Q: What does r2SCAN+U give for the manganese hafnium tin oxide Mn2HfSnO6 (space group No. 146)?
A: The modulus of rigidity is 84.1 GPa, the Young modulus is 219 GPa, the Poisson's ratio is 0.30, the calculated density is 6.99 g cm⁻³, the modulus of hydrostatic compression is 183 GPa and the A^U is 0.06.

Task: estimate the r2SCAN+rVV10 result for SrCdBi2 intermetallic (space group No. 139).
Answer: modulus of rigidity 23.9 GPa, Young modulus 59.2 GPa, Poisson's ratio 0.24, calculated density 8.29 g cm⁻³, modulus of hydrostatic compression 35.2 GPa and A^U 0.52
In experiments on it, the density is 8.35 g/cm³ (SrZnBi2 type, single crystal, X-ray density, X-ray diffraction).